Ta solute at the (11-24)[1-100] symmetrical tilt grain boundary in hcp Ru (one solute per 0.65 nm² of boundary area) was studied in r²SCAN (remark: not checked against measurements; the host has moments that may be an artifact), where its E_seg^FS (substitutional site in bulk Ru → most stable site on either fracture surface, negative = bound) equals -0.42 eV.